Simulation summary

CdBe2ZnS4 [P3m1] by GGA-PBEsol → formation energy per atom -0.80 eV/atom